DFT results

amorphous InGaZnO4 (cooled at 270 K/ps), O atom (bonded to 1 In and 3 Zn; 3.04 Å from the defect) at interstitial H (charge +1; as a hydroxyl; nearest metals Ga at 2.4 Å, Zn at 2.4 Å, Zn at 2.6 Å, Zn at 2.9 Å and Zn at 3.2 Å) / HSE06 on r2SCAN geometries (remark: such values missed their lab check; a learned potential made the glass) / ¹⁷O quadrupole coupling C_Q (eQV_zz/h): 1.13 MHz
amorphous In-Ga-Zn oxide (In:Ga:Zn = 2:1:2), O atom (bonded to 1 In, 1 Ga and 2 Zn; to 1 In and 2 Zn without the defect; 2.63 Å from the defect) at interstitial H (charge -1; as H on metal; nearest metals In at 1.9 Å, In at 2.0 Å, Zn at 3.1 Å, Zn at 3.3 Å and Zn at 3.5 Å) / HSE06 on r2SCAN geometries (remark: such values missed their lab check; a learned potential made the glass; usually not the lowest form at this charge; includes a lasting rearrangement of the glass; the sign means little, as η is near 1) / ¹⁷O quadrupole coupling C_Q (eQV_zz/h): 1.29 MHz
non-crystalline In–Ga–Zn oxide with [In]:[Ga]:[Zn] = 3:1:2, O atom (bonded to 1 In, 1 Ga and 2 Zn; 3.50 Å from the defect) at interstitial H (charge -1; as a hydroxyl; nearest metals Zn at 2.5 Å, Ga at 2.6 Å, Zn at 2.6 Å, Zn at 2.6 Å and In at 2.7 Å) / DFT (r2SCAN) (remark: such values missed their lab check; a learned potential made the glass; it may ionize in a larger cell; metals trap two of the electrons, and in HSE06 such forms are almost never as stable as charge +1; includes a lasting rearrangement of the glass) / ¹⁷O quadrupole coupling C_Q (eQV_zz/h): -3.42 MHz / quadrupolar asymmetry parameter η_Q: 0.33
non-crystalline In–Ga–Zn oxide with [In]:[Ga]:[Zn] = 1:1:2, O atom (bonded to 1 In, 1 Ga and 2 Zn at 1.91 to 2.25 Å), no defects, quench #1 / HSE06 on r2SCAN geometries (remark: such values missed their lab check; a learned potential made the glass; the sign means little, as η is near 1) / ¹⁷O quadrupole coupling C_Q (eQV_zz/h): 1.71 MHz